DFT results

Compound  System  Functional  Result
ζ-niobium(V) oxide  iridium substitutional on niobium  hybrid DFT (HSE06)  r$_{min}$(Ir–O), charge state q = -2 1.97 Å; Δr(Ir) from the lattice site, q = -2 0.24 Å
zircon-type hafnium orthosilicate  iridium substitutional on silicon  hybrid DFT (HSE06)  r$_{min}$(Ir–O), charge state q = -5 1.96 Å; Δr(Ir) from the lattice site, q = -5 0.78 Å